Simulation summary

- Sr₂PbMgNb₂O₉ [No. 164]: PW91 (remark: doubtful: it includes the strain energy of another functional's geometry) mixing enthalpy with respect to P3̄m1 Sr₃MgNb₂O₉ and P3̄m1 Pb₃MgNb₂O₉ 0.953 meV atom⁻¹